Simulation summary

1. unmodified platinum (111), ordered monolayer of the sulfonic acid C6H6O3S (R-SO3H → RSO3* + ½ H2, R = phenyl), grafting density 4.28 molecules/nm², 2 per simulation cell: rev-vdW-DF2 (remark: includes a rearrangement of the surface) average number of bonds between adsorbate and surface, N_b 3 per molecule, mean bond length between adsorbate O and surface Pt 2.29 angstrom